Simulation summary

Sr3V2Se7 (I4/mmm) (at 4.5 GPa) was studied in DFT-PBEsol, where its computed energy gap equals 0.00 eV.

Within DD-PBE0, Mg3P2 (C2/m) (ε_biax = -2.4% in the (001) plane) is found to have a computed energy gap of 1.91 eV. In experiments on unstrained Mg3P2 (Ia-3), the band gap is 1.6 eV (approximate value).

SnNb5 (Cmmm) was studied in r2SCAN+SOC, where its computed energy gap equals 0.00 eV.

In4Ir2Mn (R-3m) was studied in PBEsol+DMFT (remark: not the ground state), where its computed energy gap equals 0.00 eV.